{"formula": "Ba3MnN3", "sg": "P63/m", "xc": "DFT-PBEsol", "average DOS within approximately ±0.4 eV of the Fermi level [states/eV per atom]": 0.506, "spin polarization around the Fermi energy [%]": 45.93, "largest local spin magnetic moment μ_spin [μB]": 0.737}
{"formula": "HfPd9Zn2", "sg": "P4/mmm", "case": "Mg substituting for Zn, 1 in 4", "xc": "DFT-PBEsol", "average DOS within approximately ±0.4 eV of the Fermi level [states/eV per atom]": 0.795}
{"formula": "InMg₂SrGe", "sg": "I4mm", "xc": "HISS", "average DOS within approximately ±0.4 eV of the Fermi level [states/eV per atom]": 0.211}
{"formula": "Sc₅PS₄", "sg": "Immm", "case": "neutral vacancy on the S sublattice (site 2 of 2), supercell of 30 atoms", "xc": "DFT-PBEsol", "average DOS within approximately ±0.4 eV of the Fermi level [states/eV per atom]": 0.465}